Calculated properties

crystal & symmetry & case & functional & nearest-neighbour distance of Fe in the bulk, charge state +1 [Å] & Löwdin atomic charge on Fe in the bulk (q = +1) [e] & local magnetic moment of Fe in the bulk host, charge state +1 (Hirshfeld partitioning) [Bohr magnetons] \\
\hline
Si & Fd-3m & interstitial Fe at the 90° Shockley partial, Burgers vector 1/6⟨112⟩, line along ⟨110⟩, glide plane (111), core structure: glide set, with the single-period reconstruction, one defect per 15.4 Å of line & r²SCAN & 2.41 & 0.77 & 2.46 \\